DFT (r2SCAN) predicts that iron palladium phosphide (Fe3PdP) [Pm-3m] (remark: without LO-TO splitting) has a highest Γ-point phonon frequency of 576 cm-1. PET-MAD-S 1.6+D3(BJ) (machine-learned potential) gives scandium selenide (Sc2Se3) [P-3m1] (remark: without LO-TO splitting) a highest Γ-point phonon frequency of 303 cm-1. DFT-PBEsol predicts that sodium lead mercury chloride (Na2PbHgCl6) [R3] (remark: without LO-TO splitting) has a highest Γ-point phonon frequency of 239 cm-1. r²SCAN+rVV10 predicts that W4Se5Te3 [P3m1] (+2% uniaxial strain along [1-100]) (remark: without LO-TO splitting) has a highest Γ-point phonon frequency of 297 cm-1. DFT-PBEsol predicts that CdZnSe2 [P63mc] (remark: without LO-TO splitting) has a highest Γ-point phonon frequency of 231 cm-1. DFT-PBEsol gives zinc tin fluoride (ZnSnF6) [R-3] (remark: without LO-TO splitting) a highest Γ-point phonon frequency of 596 cm-1. DFT-PBEsol predicts that nickel germanide (Ni2Ge) [P63/mmc] (+2% biaxial strain in the (0001) plane, other dimensions held) (remark: without LO-TO splitting) has a highest Γ-point phonon frequency of 266 cm-1. DFT-PBEsol predicts that hexagonal CdSe (remark: without LO-TO splitting) has a highest Γ-point phonon frequency of 184 cm-1. hybrid DFT (HSE06) predicts that Ag2 Li1 S4 Sb1 [I-4] (remark: without LO-TO splitting) has a highest Γ-point phonon frequency of 367 cm-1. DFT (r2SCAN) gives sodium yttrium bismuth oxide (NaYBi2O6) [R3] (on the lattice of NaScBi2O6) (remark: without LO-TO splitting) a highest Γ-point phonon frequency of 585 cm-1. MACE-MPA-0 (machine-learned potential) gives As1 Cl5 Rb2 [I4mm] (remark: without LO-TO splitting) a highest Γ-point phonon frequency of 358 cm-1. MACE-MPA-0 (machine-learned potential) predicts that ZrTaGaC [P-3m1] (remark: without LO-TO splitting) has a highest Γ-point phonon frequency of 516 cm-1. DFT-PBEsol predicts that cadmium nitride (CdN6) [C2] (at 10 GPa) (remark: without LO-TO splitting) has a highest Γ-point phonon frequency of 2205 cm-1. DFT-PBEsol predicts that K1 La1 Pb1 Se1 Te2 [Cmcm] (remark: without LO-TO splitting) has a highest Γ-point phonon frequency of 142 cm-1. hybrid DFT (HSE06) gives copper silicide (Cu2Si) [Fm-3m] (remark: without LO-TO splitting) a highest Γ-point phonon frequency of 315 cm-1. DFT (r2SCAN) predicts that TaAg2Cu3 intermetallic [P4mm] (at 16 GPa) (remark: without LO-TO splitting) has a highest Γ-point phonon frequency of 266 cm-1.